Computed values

* m-ZrO2, C-Nb pair (C_O–Nb_Zr), charge -2, spin 1/2, on the O site with 4 Zr at a mean 2.21 Å, about C1 symmetry, nucleus: Zr with 7 O at 2.06 to 2.27 Å, 3.46 Å from the atom with the most spin: DD-PBE0 on HSE06 geometries (remark: not checked against measurements) quadrupole coupling eQVzz/h of ⁹¹Zr -21.3 MHz